NH2 adsorbed on the (10-15) face of ruthenium with an existing adlayer of 1.8 EtCp/nm², 1.69 nm² surface supercell by rev-vdW-DF2 (remark: this method missed its lab check on clean surfaces; the clean surface's cell may differ in width) -> change in E_ads with respect to the pristine surface (positive = less strongly bound) 0.15 eV